1. hexagonal Ca2Au3Bi in P6/mmm, substitutional Sc on the Ca site (next to 12 Au and 2 Ca), 1/12 substitution: PBEsol (remark: doubtful) density of states N(E) averaged over approximately EF ± 0.4 eV 0.355 states/eV per atom
2. tetragonal FeAl2 in P4/mmm, substitutional Ru on the Fe site, 1/8 substitution: SCAN+rVV10 density of states N(E) averaged over approximately EF ± 0.4 eV 0.387 states/eV per atom, spin polarization near the Fermi level -7.49 %, net spin magnetisation per cell 8.78 μB, maximum site-projected spin moment 1.746 μB
3. tetragonal Ti3MnFe2 in P4/mmm: PBEsol density of states N(E) averaged over approximately EF ± 0.4 eV 0.649 states/eV per atom, spin polarization near the Fermi level -18.16 %, maximum site-projected spin moment 0.506 μB
4. monoclinic ScPb2 in P2_1/m: HSE06 density of states N(E) averaged over approximately EF ± 0.4 eV 0.509 states/eV per atom
5. orthorhombic Mn3AlB4 in Pmmm, neutral vacancy on the B sublattice (3-fold site), 32 atoms per supercell: HSE06 density of states N(E) averaged over approximately EF ± 0.4 eV 0.233 states/eV per atom, spin polarization near the Fermi level -32.36 %, net spin magnetisation per cell 30.9 μB, maximum site-projected spin moment 2.805 μB
6. Au3Mg2Cu2 in I4mm: PBEsol density of states N(E) averaged over approximately EF ± 0.4 eV 0.311 states/eV per atom
7. tetragonal Ti2Pd2Ni2InAl in P-4m2, neutral vacancy on the Ti sublattice (8-fold site), 32 atoms per supercell: HSE06 density of states N(E) averaged over approximately EF ± 0.4 eV 0.508 states/eV per atom
8. La3NiIn5 in P31m, neutral In vacancy (9-fold site), 27-atom cell: PBEsol density of states N(E) averaged over approximately EF ± 0.4 eV 0.623 states/eV per atom
9. monoclinic Sn5Ge4Si in C2, substitutional Al on the Sn site (site 4 of 5), 1/15 substitution: BEEF-vdW density of states N(E) averaged over approximately EF ± 0.4 eV 0.155 states/eV per atom
10. orthorhombic Mn2FePd3Ni6 in Amm2, neutral vacancy on the Ni sublattice (next to 2 Fe, 2 Mn, 4 Ni and 4 Pd), 24 atoms per supercell: HSE06 density of states N(E) averaged over approximately EF ± 0.4 eV 0.293 states/eV per atom, spin polarization near the Fermi level -20.52 %, net spin magnetisation per cell 33.77 μB, maximum site-projected spin moment 4.198 μB
11. hexagonal NpPd3 in P6_3/mmc: r2SCAN density of states N(E) averaged over approximately EF ± 0.4 eV 1.860 states/eV per atom, spin polarization near the Fermi level 93.40 %, maximum site-projected spin moment 3.530 μB; vs measured: NpPd3 (cubic, Pm-3m): ordered moment 2 μB (for Np, sublattice magnetization, constant up to 45 K)
12. trigonal Au3In4Sn2 in P-3m1, substitutional Al on the Sn site, 1/8 substitution: PBEsol density of states N(E) averaged over approximately EF ± 0.4 eV 0.339 states/eV per atom
13. Ca2MgCu3As4 in P-4m2, Zn substituting for Cu (4-fold site), 1 in 12: HSE06 density of states N(E) averaged over approximately EF ± 0.4 eV 0.093 states/eV per atom
14. tetragonal SrMg4Ge3 in P4/mmm: revTPSS density of states N(E) averaged over approximately EF ± 0.4 eV 0.195 states/eV per atom
15. tetragonal Ba3Sc2O7 in I4/mmm, neutral Li interstitial, 60 atoms per supercell: AM05 (remark: doubtful: a missing or small moment may come from starting with too little spin, or none) density of states N(E) averaged over approximately EF ± 0.4 eV 0.907 states/eV per atom
16. rhombohedral PtAu20Cu14 in R3: LDA density of states N(E) averaged over approximately EF ± 0.4 eV 0.288 states/eV per atom
17. famatinite Cu3SbS4 in I-42m, Mn substituting for Sb, 1 in 4: r2SCAN density of states N(E) averaged over approximately EF ± 0.4 eV 0.391 states/eV per atom, spin polarization near the Fermi level 17.16 %, net spin magnetisation per cell 2.579 μB, maximum site-projected spin moment 3.704 μB
18. trigonal LuPdSn in P31m, substitutional Y on the Lu site, 1/9 substitution: r2SCAN+D3(BJ)+SOC density of states N(E) averaged over approximately EF ± 0.4 eV 0.382 states/eV per atom
19. Y4Ge2N in I4/mmm: r2SCAN density of states N(E) averaged over approximately EF ± 0.4 eV 0.597 states/eV per atom
20. Pt3NiAl4 in P4/mmm, Cu substituting for Pt (14-fold site), 1 in 12: r2SCAN density of states N(E) averaged over approximately EF ± 0.4 eV 0.334 states/eV per atom
21. monoclinic Hf3ZrTi2N4 in Cm: r2SCAN density of states N(E) averaged over approximately EF ± 0.4 eV 0.408 states/eV per atom, alloy formation enthalpy from the C2/m parent compounds Zr2TiN2 and Hf2TiN2 -0.476 meV/atom
22. hexagonal ScAg3Al2 in P6_3/mmc: r2SCAN+SOC density of states N(E) averaged over approximately EF ± 0.4 eV 0.409 states/eV per atom
23. monoclinic TaW3SSe7 in Cm: optB86b-vdW (remark: doubtful: a reported test of magnetic order or of stability may not show what is said of it) density of states N(E) averaged over approximately EF ± 0.4 eV 0.289 states/eV per atom
24. monoclinic Hf2Zr5MoC4N4 in Cm, large pair separation: vdW-DF-cx density of states N(E) averaged over approximately EF ± 0.4 eV 0.281 states/eV per atom
25. monoclinic Sc3As2Se in C2/m, substitutional Ge on the As site, 1/10 substitution: PBEsol density of states N(E) averaged over approximately EF ± 0.4 eV 0.280 states/eV per atom
26. tetragonal VAgGa in P4/nmm: r2SCAN density of states N(E) averaged over approximately EF ± 0.4 eV 0.454 states/eV per atom
27. tetragonal Ba2GaAl4Si3 in P-4m2, neutral Ga on the Al site (site 2 of 3), 30 atoms per supercell: r2SCAN density of states N(E) averaged over approximately EF ± 0.4 eV 0.323 states/eV per atom
28. Ta15W in Pm-3m, Zr substituting for Ta (site 1 of 4), 1 in 30: OFR2 density of states N(E) averaged over approximately EF ± 0.4 eV 1.283 states/eV per atom
29. TaSn4Se10 in P-3m1, Cl substituting for Se (site 2 of 5), 1 in 30: HSE06+D3(BJ) density of states N(E) averaged over approximately EF ± 0.4 eV 0.209 states/eV per atom
30. Ta3Nb13 in Amm2, Sc substituting for Ta (next to 6 Nb and 2 Ta), 1 in 6: HISS density of states N(E) averaged over approximately EF ± 0.4 eV 1.109 states/eV per atom
31. cubic RhNi7 in Fm-3m, substitutional Pd on the Ni site (next to 10 Ni and 2 Rh), 1/28 substitution: PBEsol density of states N(E) averaged over approximately EF ± 0.4 eV 1.524 states/eV per atom, spin polarization near the Fermi level -52.17 %, net spin magnetisation per cell 20.98 μB, maximum site-projected spin moment 0.800 μB
32. hexagonal MgCu2 in P6_3/mmc, substitutional Mn on the Mg site, 1/12 substitution: r2SCAN density of states N(E) averaged over approximately EF ± 0.4 eV 0.370 states/eV per atom, spin polarization near the Fermi level -4.20 %, net spin magnetisation per cell 4.553 μB, maximum site-projected spin moment 4.342 μB